DFT results

| Formula | Symmetry | Method | Result |
|---|---|---|---|
| CrSr2F6 | Cmce | GGA-PBEsol | calculated density 4.181 g/cc; average nearest-neighbor distance 2.176 Å; a 16.57 Å; b 5.722 Å; unit-cell parameter c 5.717 Å; mean bond length between the Cr site and its 4 nearest neighbours 1.950 Å |
| WNiO4 | P2/c | PBEsol+SOC | net spin moment 0.33 μB/atom |
| PtNbHfS6 | P3m1 | rev-vdW-DF2 | formation enthalpy -1.11 eV/atom |
| Pb3PdBa | I4mm | r2SCAN meta-GGA | a 5.093 Å; unit-cell parameter c 11.59 Å; calculated density 9.560 g/cc; average nearest-neighbor distance 2.943 Å |